According to GGA-PBE, the (11-20) surface of TaNbAsP (P3m1) (5.1 Å film) has a DOS within ~0.2 eV of E_F of 0.595 states/eV per atom.
At the GGA-PBE level, Zn₂AuV (P4/mmm) shows a DOS within ~0.2 eV of E_F of 0.590 states/eV per atom and a mean magnitude of the group velocity on the Fermi surface of 4.060 10⁵ m/s.
According to GGA-PBE, the (110) surface of B11 TiAg (P4/nmm) (8.1 Å film) has a DOS within ~0.2 eV of E_F of 1.149 states/eV per atom.
At the r²SCAN level, Al₄CuRu (P4/mmm) shows a DOS within ~0.2 eV of E_F of 0.463 states/eV per atom.
At the LDA level, Al₂Co (112̄0) (P3̄m1) (4.1 Å film) shows a DOS within ~0.2 eV of E_F of 0.995 states/eV per atom, a spin polarisation in the vicinity of the Fermi level of -50.70 % and a maximum site-projected spin moment of 1.180 μ_B.
According to GGA-PBEsol, Ni₃Ru (100) (Pmmn) (4.1 Å film) has a DOS within ~0.2 eV of E_F of 1.769 states/eV per atom.
According to GGA-PBEsol, CoRh (112̄0) (P6̄m2) (6.5 Å film) has a DOS within ~0.2 eV of E_F of 1.483 states/eV per atom, a spin polarisation in the vicinity of the Fermi level of -32.18 % and a maximum site-projected spin moment of 1.988 μ_B.
According to GGA-PBE, SnSi₂CGe₂ (010) (Imm2) (5.8 Å film) (remark: doubtful: the k-mesh, or the interpolation on it, may be too coarse) has a DOS within ~0.2 eV of E_F of 0.361 states/eV per atom.
At the GGA-PBEsol level, the (11-20) surface of Ti2TaW3 (P3m1) (6.7 Å film) shows a DOS within ~0.2 eV of E_F of 1.248 states/eV per atom.
At the GGA-PBEsol level, a sheet of TiSnS4 (P2/m) (1 layer) shows a DOS within ~0.2 eV of E_F of 0.145 states/eV per atom.
At the GGA-PBEsol level, Ni₂Pd (Immm) shows a DOS within ~0.2 eV of E_F of 1.626 states/eV per atom, a mean magnitude of the group velocity on the Fermi surface of 2.471 10⁵ m/s, a spin polarisation in the vicinity of the Fermi level of -80.62 % and a maximum site-projected spin moment of 0.705 μ_B.
According to GGA-PBE, rock-salt TiN (110) (5.9 Å film) has a DOS within ~0.2 eV of E_F of 0.485 states/eV per atom.
According to WC, β-ZrSi (Cmcm) has a DOS within ~0.2 eV of E_F of 0.274 states/eV per atom and a mean magnitude of the group velocity on the Fermi surface of 4.726 10⁵ m/s.
According to optB88-vdW, a sheet of HfTiS2Se2 (P2/m) (1 layer) (remark: doubtful) has a DOS within ~0.2 eV of E_F of 0.105 states/eV per atom.
At the LDA level, Pd₄Se (001) (P4̄2₁c) (5.6 Å film) shows a DOS within ~0.2 eV of E_F of 0.826 states/eV per atom.
According to GGA-PBE, beta-MoB (001) (4.6 Å film) has a DOS within ~0.2 eV of E_F of 0.808 states/eV per atom.
According to GGA-PBE, Ge₂Sn (101̄1) (P3̄m1) (7.0 Å film, hydrogen-capped) has a DOS within ~0.2 eV of E_F of 0.041 states/eV per atom.
According to LDA (VWN), the (010) surface of FeB-type TiSi (Pnma) (7.2 Å film) has a DOS within ~0.2 eV of E_F of 0.716 states/eV per atom.
At the AM05 level, a film, in (110) orientation, of Ca (about 14 Å thick, with Ba for the outermost Ca) shows a DOS within ~0.2 eV of E_F of 1.548 states/eV per atom.
At the r²SCAN level, the (110) surface of Li2GaPTe (P4/mmm) (7.7 Å film) shows a DOS within ~0.2 eV of E_F of 0.373 states/eV per atom.
According to AM05, SnNiCu₂ (P2₁/m) has a DOS within ~0.2 eV of E_F of 0.436 states/eV per atom.
According to GGA-PBE, a (100) film of AlSb (about 14 Å thick, with P for the outermost Sb) (remark: doubtful) has a DOS within ~0.2 eV of E_F of 0.548 states/eV per atom.
At the r²SCAN+D3(BJ) level, AuSrSi₃ (100) (I4mm) (6.6 Å film) shows a DOS within ~0.2 eV of E_F of 0.451 states/eV per atom.
According to r²SCAN, the (110) surface of TiVGe2Si2 (F222) (6.2 Å film) has a DOS within ~0.2 eV of E_F of 0.542 states/eV per atom.